At the r2SCAN level, CaTm2S4 (space group Pnma) shows a n(Tm 5d) per atom summed over filled states of 1.8, a n(S 3p) per atom summed over filled states of 4.9 and a centroid of the occupied S 3p PDOS (E_VBM = 0) of -1.98 eV.
According to r2SCAN, Zr2Ga (space group P63/mmc) has a n(Zr 4d) per atom summed over filled states of 3.1, a normalized first moment of the occupied Zr 4d projected density of states about E_F of -1.42 eV, a n(Ga 4s) per atom summed over filled states of 1.1, a normalized first moment of the occupied Ga 4s projected density of states about E_F of -6.55 eV, a n(Ga 4p) per atom summed over filled states of 2.4 and a normalized first moment of the occupied Ga 4p projected density of states about E_F of -2.09 eV.
According to r2SCAN, ordered Sr0.5Ca1.5Au (space group C2/m) has a n(Au 5d) per atom summed over filled states of 9.9 and a normalized first moment of the occupied Au 5d projected density of states about E_F of -4.74 eV.
At the r²SCAN+rVV10 level, Bi4 In15 Sn1 (space group P4/mmm) shows a n(Sn 5p) per atom summed over filled states of 2.3, a normalized first moment of the occupied Sn 5p projected density of states about E_F of -3.04 eV, a n(Bi 6s) per atom summed over filled states of 1.8, a normalized first moment of the occupied Bi 6s projected density of states about E_F of -10.58 eV, a n(Bi 6p) per atom summed over filled states of 3.0 and a normalized first moment of the occupied Bi 6p projected density of states about E_F of -2.84 eV.